Pd diffusion along the coincidence interface of Cu(111) with Ti-terminated TiN(111), matched at 4:3 surface cells, rotated by 30°, TiN strained by -2.4% and -2.4% by DFT (PBEsol) (remark: the same calculation in r2SCAN missed its lab check; an idealized interface; may depend on the cell's width) => E(Pd interstitial or interstitialcy) − E(most stable Pd state there) 3.34 eV